Simulation summary

PBEsol gives the point defect $\mathrm{Mg_{i}}^{×}$ in MgSc$_{2}$In (space group #47) (32 atoms per supercell, pure elements as reference) a formation energy of 2.88 eV. PBEsol gives the point defect $\mathrm{Al_{Si}}$ (4-fold site) in La$_{2}$Pd$_{4}$AgSi$_{3}$ (space group #115) (substituted fraction x = 1/12) a density of electronic states g(E) within roughly 0.4 eV on either side of the Fermi level of 0.597 states/eV per atom.